Calculated properties

formula	symmetry	system	theory	remark	result
AgPS	Pnma, orthorhombic	(100) slab, 5.9 Å film	SevenNet-0 (machine-learned potential)	-	surface energy 0.14 J/m2
CuNiPdLa₂	P2₁/m, monoclinic	(010) slab, 14.5 Å film	HSE	-	density of states within about 0.2 eV of the Fermi level 0.544 states/eV per atom
Li2ZnSi	P-3m1	-	optB86b-vdW	-	density of states within about 0.4 eV of the Fermi level 0.081 states/eV per atom
Mn₂MoSi	C2/m, monoclinic	-	r²SCAN	-	density 8.186 g/cm³; mean distance to the nearest neighbour 2.489 Å; mean distance from Mo to its 8 nearest neighbours 2.489 Å
CdScMg₂	I4/mmm, tetragonal	-	r²SCAN-L	-	volume 21.5 Å³/atom
CV2	P-3m1	Sn substituting for V, 8.33% Sn	r²SCAN	-	lattice constant a 2.904 Å; lattice constant c 4.615 Å; mean distance from the doped site to its 3 nearest neighbours 2.380 Å; change in volume per atom 4.439 %
Zr₂Hf₂C₃	P1̄, triclinic	-	MS-B86bl	doubtful: it includes the strain energy of another functional's geometry	energy of formation -0.89 eV/atom
MgS₂	Pa3̄, cubic	(001) slab, 9.1 Å film	LAK	-	calculated smallest direct gap 3.210 eV
ordered Cd₀.₁₂₅Zn₀.₈₇₅Se₀.₁₂₅Te₀.₈₇₅	Pm, monoclinic	neutral interstitial hydrogen atom (Hᵢ), 32-atom cell, from the pure elements	r²SCAN	doubtful	defect formation energy 2.26 eV
Pd₉MnTi₂	P4/mmm, tetragonal	neutral vacant manganese site (Va_Mn), 48-atom cell, from the pure elements	r²SCAN	doubtful: it includes the strain energy of another functional's geometry	defect formation energy 2.53 eV
WNb₄C₂N₃	P3m1, trigonal	oxygen atom occupying a carbon lattice site (O_C) (site 1 of 2), 1 in 8	r²SCAN+rVV10	-	substitution energy -4.20 eV
6H-zinc sulfide	P6₃mc, hexagonal	tantalum atom occupying a zinc lattice site (Ta_Zn) (site 3 of 3), 1 in 18	PBEsol+SOC	doubtful: the moment doesn't fit the electron count, so bands are partly filled on this k-mesh	net spin moment of the cell 1.509 μB; largest spin moment on one atom 0.821 μB; largest orbital moment on one atom, in size 0.087 μB
HfV2MoO10	Pmn21	Sn substituting for V (site 2 of 2), 1 in 4	HSE	-	substitution energy 6.62 eV
Al₃Ga₃P₄As₂	Pm, monoclinic	-	DD-r²SCANH	-	calculated widest gap near the Fermi level 2.291 eV; calculated gap between filled and empty levels 2.291 eV
CaZn2AlSi	-	(100) film, about 12 Å thick ({100} on the underlying tetragonal axes), with Ba for the outermost Ca	HSE	doubtful	density of states within about 0.2 eV of the Fermi level 0.290 states/eV per atom
SrFe2ZrO6	Pmn21	(010) surface, 11.0 Å film	r²SCAN	not the ground state; doubtful: the result may owe much to the strain of another method's geometry	net moment 0.92 μB/atom
HfSc3Zn2Al6	R3m	-	r²SCAN	-	energy of formation -0.50 eV/atom
Zn₆TiSc₂	P6/mmm, hexagonal	(101̄0) slab, 19.2 Å film	optB88-vdW	doubtful: it includes the strain energy of another functional's geometry	surface energy 1.94 J/m2
AuAgS₂	C2/m, monoclinic	neutral silver self-interstitial (Agᵢ), 36-atom cell	r²SCAN	-	largest shift of a host atom 1.334 Å
Co3PtNi2	-	(001) film, about 10 Å thick	HSE	doubtful: the run may have ended in a false, metastable or unconverged electronic or spin state	net moment 1.34 μB/atom
trinickel silicide (Ni₃Si)	I4/mmm, tetragonal	(100) slab, 5.2 Å film	HSE	doubtful: it includes the strain energy of another functional's geometry	surface energy 2.22 J/m2
A15 Nb3Al	Pm-3n	Li substituting for Al, 25% Li	r²SCAN	-	density of states within about 0.4 eV of the Fermi level 1.196 states/eV per atom
In₂PdIrMg₄	P6̄m2, hexagonal	-	GGA-PBEsol	-	density of states within about 0.4 eV of the Fermi level 0.441 states/eV per atom
Cu₂Mg₅Ca	Immm, orthorhombic	(010) slab, 8.2 Å film	GGA-PBEsol	-	work function 3.31 eV
Mo3VTeSSe6	Pm	-	r²SCAN+D3(BJ)	-	energy of formation -0.73 eV/atom
Mo₂WTa	Imm2, orthorhombic	(010) slab, 9.0 Å film	GGA-PBEsol	-	work function 4.68 eV
ordered HfS₁.₂₅Te₀.₇₅	Pm, monoclinic	neutral vacant hafnium site (Va_Hf) (site 4 of 4), 24-atom cell	r²SCAN+D3(BJ)	-	mean outward shift of the defect site's first shell of neighbours 0.082 Å; largest shift of a host atom 1.806 Å
La2Ni4P3	I-4m2	(100) surface, 3.9 Å film	r²SCAN	-	mean distance to the nearest neighbour 2.348 Å; distance between the film's outermost nuclei 2.694 Å; shortest distance between two atoms 2.163 Å
Hf4ZrC2N3	I4mm	-	r²SCAN	-	energy of formation -1.61 eV/atom
LiCaCoH6	F-43m	-	HSEsol	-	calculated smallest direct gap 4.335 eV
Ti₄SiC₂S	P6̄m2, hexagonal	(112̄0) slab, 4.6 Å film	HSE	-	density of states within about 0.2 eV of the Fermi level 0.234 states/eV per atom
ScSbSe3	P21/m	-	HSE06+D3	-	calculated band gap 1.15 eV